Formula; Symmetry; System; Theory; Average C–Ge bond length (3 bonds of the defect C, 64-site supercell, single k-point) [angstrom]
diamond-cubic Ge; Fd-3m; C on Ge's site next to a vacancy of Ge, at the measured lattice, charge -2, C3v symmetry; PBEsol; 1.973